Computed values

vdW-DF-cx predicts that Zr2PdN (P63/mmc) has an electronic density of states near the Fermi level (within about 0.2 eV) of 0.814 states/eV per atom.
GGA-PBEsol predicts that tetragonal Ag2GaAlS4 (I-4) has a direction-averaged n(0) of 2.592.